A15 Cr: theory against experiment

Lattice constant a. Calculations give 4.509 Å with r²SCAN. Experiment gives 4.588 Å (Cr3Si type).

Density. Calculations give 7.54 g/cm³ with r²SCAN and 7.6 g/cm³ with OFR2. Measurements give 7.152 g/cm³ (Cr3Si type).